Computed values

[HSE06 on r2SCAN geometries] am-InGaZnO4, O atom (bonded to 1 In, 1 Ga and 2 Zn; 3.00 Å from the defect) at interstitial H (charge +1; as a hydroxyl; nearest metals Zn at 2.3 Å, Zn at 2.3 Å, Zn at 2.6 Å, Zn at 2.6 Å and In at 2.8 Å) (remark: such values missed their lab check; a learned potential made the glass): quadrupole coupling C_Q of ¹⁷O = -3.80 MHz